Formula	Symmetry	Case	Method	Result
tetragonal ZrAu	P4/nmm	(110)-oriented surface, film thickness 12.4 Å	DFT-r2SCAN	D(E) averaged from about 0.2 eV below to about 0.2 eV above E$_F$ 0.669 states/eV per atom
orthorhombic Hf$_2$MoZn$_2$	Cmmm	-	DFT-HSE06	D(E) averaged from about 0.2 eV below to about 0.2 eV above E$_F$ 0.551 states/eV per atom
tetragonal CrP (chromium monophosphide)	I4$_1$md	(100)-oriented surface, film thickness 10.5 Å	WC	D(E) averaged from about 0.2 eV below to about 0.2 eV above E$_F$ 0.809 states/eV per atom; spin polarization around the Fermi energy 16.66 %; largest local magnetic moment (spin contribution) 2.588 μ_B
cubic Rh$_3$Sn	Pm$\bar{3}$m	(111)-oriented surface, film thickness 6.8 Å	DFT-PBEsol	D(E) averaged from about 0.2 eV below to about 0.2 eV above E$_F$ 1.099 states/eV per atom
Fe4Pt2Pd2Ni	C2/m	-	DFT-PBEsol	D(E) averaged from about 0.2 eV below to about 0.2 eV above E$_F$ 0.858 states/eV per atom; spin polarization around the Fermi energy -59.87 %; Voigt–Reuss–Hill shear modulus 69.39 GPa; Young's modulus (Voigt–Reuss–Hill average) 187.5 GPa; largest local magnetic moment (spin contribution) 2.903 μ_B; VRH Poisson's ratio 0.351
trigonal Co$_2$In$_3$	P$\bar{3}$m1	(0001)-oriented surface, film thickness 10.5 Å	DFT-r2SCAN	D(E) averaged from about 0.2 eV below to about 0.2 eV above E$_F$ 0.566 states/eV per atom; spin polarization around the Fermi energy -37.12 %; largest local magnetic moment (spin contribution) 1.315 μ_B
orthorhombic Rh$_4$Ni	Immm	-	DFT-HSE06	D(E) averaged from about 0.2 eV below to about 0.2 eV above E$_F$ 0.896 states/eV per atom
hexagonal Y$_6$FeSn$_2$	P$\bar{6}$2m	(10$\bar{1}$0)-oriented surface, film thickness 13.9 Å	DFT-HSE06	D(E) averaged from about 0.2 eV below to about 0.2 eV above E$_F$ 0.423 states/eV per atom; spin polarization around the Fermi energy 29.79 %; largest local magnetic moment (spin contribution) 2.955 μ_B
MoRuNi	P21/m	(010) surface, 4.2 Å film	DFT-PBEsol	D(E) averaged from about 0.2 eV below to about 0.2 eV above E$_F$ 1.243 states/eV per atom
SrMgPtGa2	Imm2	(100) surface, 6.5 Å film	DFT-r2SCAN	D(E) averaged from about 0.2 eV below to about 0.2 eV above E$_F$ 0.567 states/eV per atom
tetragonal MnSi$_2$ (manganese disilicide)	I4/mmm	-	BLYP+SOC	D(E) averaged from about 0.2 eV below to about 0.2 eV above E$_F$ 0.293 states/eV per atom; largest local magnetic moment (spin contribution) 0.996 μ_B; maximum absolute site-resolved orbital moment m$_{orb}$ 0.001 μ_B
rhombohedral Sc$_4$Rh$_2$AuCu	R$\bar{3}$m	-	rev-vdW-DF2	D(E) averaged from about 0.2 eV below to about 0.2 eV above E$_F$ 0.618 states/eV per atom
PtTe5	P2/m	-	DFT-r2SCAN	D(E) averaged from about 0.2 eV below to about 0.2 eV above E$_F$ 0.219 states/eV per atom
omega-phase titanium	-	(10$\bar{1}$1)-oriented surface, film thickness 11.4 Å	DFT-r2SCAN	D(E) averaged from about 0.2 eV below to about 0.2 eV above E$_F$ 1.280 states/eV per atom
hexagonal Y$_3$PdAl$_5$	P$\bar{6}$2m	(10$\bar{1}$0)-oriented surface, film thickness 18.1 Å	DFT-r2SCAN	D(E) averaged from about 0.2 eV below to about 0.2 eV above E$_F$ 0.524 states/eV per atom
hexagonal IrB$_3$	P$\bar{6}$m2	(11$\bar{2}$0)-oriented surface, film thickness 7.3 Å	DFT-r2SCAN	D(E) averaged from about 0.2 eV below to about 0.2 eV above E$_F$ 0.363 states/eV per atom